{"formula": "HfVInC", "sg": "P63mc", "xc": "r²SCAN with spin–orbit coupling", "μ_orb of V (spins ∥ c) [μ_B]": -0.009, "orbital moment of V for a-axis magnetisation [μ_B]": -0.024}
{"formula": "monoclinic V₂MnS₄", "sg": "C2/m", "xc": "DFT (r2SCAN)", "volume magnetization μ_0M [T]": 0.096}
{"formula": "orthorhombic AlZn₂Pt₂PdHf₃", "sg": "Amm2", "xc": "DFT (r2SCAN)", "D(E_F) [per eV per atom]": 0.45}
{"formula": "triclinic AsHSe₂", "sg": "P-1", "xc": "hybrid DFT (HSE06)", "calculated E_gap [eV]": 0.36}
{"formula": "monoclinic In₂Ag₃La₄", "sg": "C2/m", "xc": "DFT (r2SCAN)", "average Bader volume per La atom [Å3]": 25.4, "average Bader volume per Ag atom [Å3]": 27.2, "average Bader volume per In atom [Å3]": 32.9}
{"formula": "rhombohedral Sr₆BiFeB₆O₁₈", "sg": "R-3", "xc": "r²SCAN+U", "Curie-Weiss temperature θ_CW [K]": -0.50}
{"formula": "monoclinic barium metavanadate", "sg": "P2₁/c", "xc": "DFT (r2SCAN)", "mean atomic volume [Å³ per atom]": 13.3}
{"formula": "tetragonal ordered SrNi₂Sn₁.₅Ge₀.₅", "sg": "P-4m2", "xc": "DFT (r2SCAN)", "Re ε_r at 633 nm wavelength": -6.3, "ε_2 at 633 nm": 9.5}